crystal  symmetry  method  r2SCAN gap without SOC [eV]
NaAg2AlF6  R-3  r2SCAN  2.91
MgTiRhGa  F-43m  r2SCAN  0.90